(10-11) Co$_7$Ta$_6$ mu phase surface, t$_{film}$ = 4.1 Å; MACE-MPA-0 (machine-learned potential); surface energy per unit area: 2.89 J m⁻²
RuScSi (P-62m); PBEsol; reflectivity at 589 nm: 46.63 %; index of refraction at 589 nm: 3.768; optical constant k at λ = 589 nm: 2.346; index of refraction at 193 nm: 1.647; optical constant k at λ = 193 nm: 2.053
SrCuPtGe2 (I-4m2), (100) surface, 8.6 Å film; HISS; theoretical E$_g$: 0.00 eV
(11-20) CoF$_6$Os surface (R-3), t$_{film}$ = 7.8 Å; HSE06; VBM depth below vacuum: 8.02 eV
Ir$_4$SSb$_4$Se$_3$ (R3); PBEsol; E$_{form}$: -0.48 eV/atom
(001) SiTiZr surface (I4/mmm), t$_{film}$ = 22.0 Å; HSE06; WF: 3.30 eV
Pt3Au2 (P-3m1), neutral Au vacancy, 35-atom cell; HSE06; density of states N(E) averaged over approximately E$_F$ ± 0.4 eV: 0.670 states/eV per atom
CGe$_3$Sn$_2$ (Imm2); PBEsol+D3; density of states N(E) averaged over approximately E$_F$ ± 0.2 eV: 0.135 states/eV per atom
(0001) Ta$_2$W$_5$ surface (R-3m), t$_{film}$ = 6.4 Å; PBEsol; WF: 4.30 eV
AsLa$_4$Te$_3$ (R-3m); HSE06; theoretical E$_g$: 0.00 eV
Sc2AsSe (P63/mmc); PBEsol; bulk modulus: 91 GPa
S$_4$TaW (Pmmn), neutral Ta on the W site (Ta$_{\mathrm{W}}$), cell size N$_{atoms}$ = 24; r2SCAN+D3(BJ); density of states N(E) averaged over approximately E$_F$ ± 0.4 eV: 0.447 states/eV per atom
GeS$_5$Sc$_5$ (C2/m); r2SCAN; average volume per atom: 19.9 A^3/atom
(100) N$_3$Zr$_4$ surface (I4/mmm), t$_{film}$ = 6.8 Å; PET-OMat-S (machine-learned potential); surface energy per unit area: 1.41 J m⁻²
Sc2TeSe (R3m), I substituting for Te, 1 in 7; PBEsol; density of states N(E) averaged over approximately E$_F$ ± 0.4 eV: 0.548 states/eV per atom
(100) CrKNa$_2$O$_4$ surface (I-42m), t$_{film}$ = 14.4 Å; HSE06; largest local spin magnetic moment μ$_{spin}$: 0.855 μB
At$_2$Mn (C2/m), neutral At monovacancy (V$_{\mathrm{At}}$), cell size N$_{atoms}$ = 36; mBEEF (remark: doubtful); net μ$_{spin}$ per cell: 0.188 μB; largest local spin magnetic moment μ$_{spin}$: 4.491 μB
TiCo5Al4 (P4/mmm), neutral Ti-on-Al antisite (next to 5 Al, 8 Co and 1 Ti), 40-atom cell; PBEsol; mean outward displacement of first-shell atoms from the defect site: 0.008 Å; maximum host-atom displacement: 0.043 Å
(110) GeIrY surface (Pnma), t$_{film}$ = 3.6 Å; HSE06; WF: 3.58 eV
GaB2P3 (P3m1), neutral B vacancy (site 2 of 4), 48-atom cell; PBEsol; density of states N(E) averaged over approximately E$_F$ ± 0.4 eV: 0.152 states/eV per atom
Cd$_2$MgSSe$_2$ (P3m1), Bi incorporated on the Se sublattice (Bi$_{\mathrm{Se}}$) (next to 3 Cd and 3 Mg), site fraction 1/18; PBEsol; substitution energy: 2.81 eV
Al$_4$Au$_8$Ca$_3$Sr (Imm2); PET-OMat-S (machine-learned potential); S-wave velocity of the polycrystalline material: 1.806 km/s; Debye temperature Θ$_D$ from the average sound velocity: 212.3 K
La4SbP2Se (P2/m), C substituting for P (site 1 of 2), 1 in 8; PBEsol; substitution energy: 4.05 eV
NiAsS (Pca21), (010) surface, 11.2 Å film; LDA (remark: doubtful: it includes the strain energy of another functional's geometry); surface energy per unit area: 1.05 J m⁻²